Simulation summary

Formula	Space group	Method	Result
PbOsCl6	C2/c	r2SCAN+rVV10	formation energy -0.98 eV/atom
Ca3AlP3	Pnma	r2SCAN	distance to the next valence band 0.00 eV